{"compound": "V₂Se₅", "space_group": "No. 55", "system": "pressure: 3 GPa", "method": "PBEsol", "DOS within ~0.4 eV of EF [states/eV per atom]": 0.734, "degree of spin polarisation around EF [%]": 8.20, "maximum atom-resolved spin moment [Bohr magnetons]": 0.719, "ΔH relative to I4/mmm [meV per atom]": -289.9}